DFT results

PBE predicts that a neutral Mg interstitial in h-MgO [P63/mmc] (32-atom cell) has a largest displacement of a host atom of 0.200 Å.